YMg₂ in #139 by LDA -> single-crystal elastic constant C13 35.74 GPa, single-crystal elastic constant C33 58.54 GPa, single-crystal elastic constant C44 43.30 GPa, Hill-averaged Poisson ratio 0.251, polycrystalline longitudinal elastic wave velocity vl 4.942 km s⁻¹, transverse wave speed cT in a polycrystalline solid 2.851 km s⁻¹
LuTe in #187 by PBEsol -> single-crystal elastic constant C13 50.18 GPa, single-crystal elastic constant C33 146.5 GPa, single-crystal elastic constant C44 65.85 GPa, Hill-averaged Poisson ratio 0.244, polycrystalline longitudinal elastic wave velocity vl 3.671 km s⁻¹, transverse wave speed cT in a polycrystalline solid 2.135 km s⁻¹
HgKCsO₂ in #107 by PBEsol -> single-crystal elastic constant C13 26.81 GPa, single-crystal elastic constant C33 61.46 GPa, single-crystal elastic constant C44 7.74 GPa, Hill-averaged Poisson ratio 0.339, polycrystalline longitudinal elastic wave velocity vl 2.687 km s⁻¹, transverse wave speed cT in a polycrystalline solid 1.327 km s⁻¹
AgNi₅ in #123 by PBEsol -> single-crystal elastic constant C13 167.1 GPa, single-crystal elastic constant C33 243.9 GPa, single-crystal elastic constant C44 110.1 GPa, maximum spin magnetic moment on a single atom 0.674 μB, Hill-averaged Poisson ratio 0.321, polycrystalline longitudinal elastic wave velocity vl 5.622 km s⁻¹
Ca₂SCl₂ in #164 by rev-vdW-DF2 -> single-crystal elastic constant C13 15.12 GPa, single-crystal elastic constant C33 27.42 GPa, single-crystal elastic constant C44 11.45 GPa, Hill-averaged Poisson ratio 0.253
MgBa₄S₅ in #166 by PBEsol -> single-crystal elastic constant C13 37.71 GPa, single-crystal elastic constant C33 79.00 GPa, single-crystal elastic constant C44 34.87 GPa, Hill-averaged Poisson ratio 0.307, polycrystalline longitudinal elastic wave velocity vl 4.310 km s⁻¹, transverse wave speed cT in a polycrystalline solid 2.275 km s⁻¹
Hf2CN4 in P-3m1 by PBEsol -> single-crystal elastic constant C13 115.3 GPa, single-crystal elastic constant C33 338.7 GPa, single-crystal elastic constant C44 16.10 GPa, Hill-averaged Poisson ratio 0.412, polycrystalline longitudinal elastic wave velocity vl 5.171 km s⁻¹, transverse wave speed cT in a polycrystalline solid 2.000 km s⁻¹
V₂Ti in #139 by PBEsol -> single-crystal elastic constant C13 112.7 GPa, single-crystal elastic constant C33 250.2 GPa, single-crystal elastic constant C44 19.24 GPa, ħω_p (directional average) 5.236 eV, ħω_p,ab 5.613 eV, intraband plasma energy for polarisation parallel to the c axis 4.388 eV